First-principles data

| Crystal | Symmetry | Method | Remark | Result |
|---|---|---|---|---|
| monoclinic V₂CoF₉ | C2, #5 | r²SCAN+U | has imaginary modes | most negative vibrational frequency of the lattice -53 cm^-1 |
| monoclinic Bi₃Te₄O₁₀Cl₅ | C2/m, #12 | r²SCAN+rVV10 | has imaginary modes | most negative vibrational frequency of the lattice -52 cm^-1; maximum phonon wavenumber 867 cm^-1; highest LO phonon frequency at Γ 867 cm^-1 |
| cubic Al₃SmPb₂O₈ | Pn3̄m, #224 | r²SCAN | has imaginary modes | most negative vibrational frequency of the lattice -29 cm^-1; maximum phonon wavenumber 991 cm^-1 |
| orthorhombic CuLiCs₂H₄ | Fddd, #70 | r²SCAN | has imaginary modes | most negative vibrational frequency of the lattice -21 cm^-1; maximum phonon wavenumber 1357 cm^-1 |
| monoclinic TaInCaO₅ | C2/c, #15 | r²SCAN | has imaginary modes | most negative vibrational frequency of the lattice -90 cm^-1; maximum phonon wavenumber 889 cm^-1 |
| monoclinic Bi₃O₁₄P₃ | C2, #5 | r²SCAN | has imaginary modes | most negative vibrational frequency of the lattice -50 cm^-1; maximum phonon wavenumber 1601 cm^-1 |
| BiAlSbO6 | P-31c | r²SCAN | has imaginary modes | most negative vibrational frequency of the lattice -356 cm^-1 |
| SeS | C2 | r²SCAN+rVV10 | has imaginary modes | most negative vibrational frequency of the lattice -34 cm^-1; maximum phonon wavenumber 421 cm^-1; highest LO phonon frequency at Γ 421 cm^-1 |
| ZrP2O7 | Pnnm | r²SCAN | has imaginary modes | most negative vibrational frequency of the lattice -82 cm^-1; maximum phonon wavenumber 1297 cm^-1 |
| triclinic WScSr₂O₆ | P1̄, #2 | r²SCAN+U | has imaginary modes | most negative vibrational frequency of the lattice -28 cm^-1; maximum phonon wavenumber 836 cm^-1 |
| InTa2F11 | Ibam | r²SCAN | has imaginary modes | most negative vibrational frequency of the lattice -38 cm^-1; maximum phonon wavenumber 700 cm^-1 |
| cubic V₂SnO₇ | Pa3̄, #205 | r²SCAN | has imaginary modes | most negative vibrational frequency of the lattice -32 cm^-1; maximum phonon wavenumber 1056 cm^-1 |
| monoclinic VAgO₂F₂ | P2₁/m, #11 | r²SCAN | has imaginary modes | most negative vibrational frequency of the lattice -102 cm^-1; maximum phonon wavenumber 1022 cm^-1 |
| hexagonal Y₅Ge₃C | P6₃/mcm, #193 | r²SCAN | has imaginary modes | most negative vibrational frequency of the lattice -22 cm^-1; maximum phonon wavenumber 565 cm^-1 |
| orthorhombic WY₃B₇ | Cmcm, #63 | r²SCAN | has imaginary modes | most negative vibrational frequency of the lattice -141 cm^-1 |
| Ba3RuO6 | C2/m | r²SCAN | has imaginary modes | most negative vibrational frequency of the lattice -33 cm^-1 |
| monoclinic MnV₂P₃O₁₂ | C2/c, #15 | r²SCAN+U | has imaginary modes | most negative vibrational frequency of the lattice -146 cm^-1 |
| orthorhombic C₈H₆Br₂CdN₄ | Cmcm, #63 | r²SCAN+rVV10 | has imaginary modes | most negative vibrational frequency of the lattice -38 cm^-1; maximum phonon wavenumber 3218 cm^-1 |
| triclinic Zn₂P₂O₇ | P1̄, #2 | r²SCAN | has imaginary modes | most negative vibrational frequency of the lattice -33 cm^-1; maximum phonon wavenumber 1240 cm^-1; highest LO phonon frequency at Γ 1240 cm^-1 |
| BaCr5S8 | C2/m | r²SCAN | has imaginary modes | most negative vibrational frequency of the lattice -23 cm^-1; maximum phonon wavenumber 377 cm^-1 |
| Sr2IrTaO6 | C2/m | r²SCAN | has imaginary modes | most negative vibrational frequency of the lattice -48 cm^-1; maximum phonon wavenumber 860 cm^-1 |
| orthorhombic Ti₃HfSr₄O₁₂ | Cmmm, #65 | r²SCAN | has imaginary modes | most negative vibrational frequency of the lattice -179 cm^-1; maximum phonon wavenumber 944 cm^-1 |
| orthorhombic TaSr₂O₃N | Immm, #71 | r²SCAN | has imaginary modes | most negative vibrational frequency of the lattice -167 cm^-1; maximum phonon wavenumber 949 cm^-1; highest LO phonon frequency at Γ 811 cm^-1 |
| hexagonal Tb₅Ge₃C | P6₃/mcm, #193 | r²SCAN | has imaginary modes | most negative vibrational frequency of the lattice -25 cm^-1; maximum phonon wavenumber 563 cm^-1 |
| NiTi2(PO4)3 | R-3c | r²SCAN+U | has imaginary modes | most negative vibrational frequency of the lattice -253 cm^-1 |
| orthorhombic NbO₅P | - | r²SCAN | has imaginary modes | most negative vibrational frequency of the lattice -53 cm^-1; maximum phonon wavenumber 1240 cm^-1; highest LO phonon frequency at Γ 1238 cm^-1 |
| monoclinic MnAgAs₂O₇ | C2, #5 | r²SCAN+U | has imaginary modes | most negative vibrational frequency of the lattice -57 cm^-1 |
| monoclinic RuInCa₂O₆ | C2/m, #12 | r²SCAN | has imaginary modes | most negative vibrational frequency of the lattice -129 cm^-1; maximum phonon wavenumber 758 cm^-1 |
| tetragonal Mg₂CaSrF₈ | I4̄, #82 | r²SCAN | has imaginary modes | most negative vibrational frequency of the lattice -27 cm^-1; maximum phonon wavenumber 601 cm^-1; highest LO phonon frequency at Γ 601 cm^-1 |
| monoclinic MgSb₂F₈ | C2/m, #12 | r²SCAN+rVV10 | has imaginary modes | most negative vibrational frequency of the lattice -38 cm^-1; maximum phonon wavenumber 656 cm^-1; highest LO phonon frequency at Γ 656 cm^-1 |
| ZrCo3B2 | P6/mmm | r²SCAN | has imaginary modes | most negative vibrational frequency of the lattice -90 cm^-1; maximum phonon wavenumber 735 cm^-1 |
| monoclinic V₃AlO₆ | C2, #5 | r²SCAN+U | has imaginary modes | most negative vibrational frequency of the lattice -305 cm^-1 |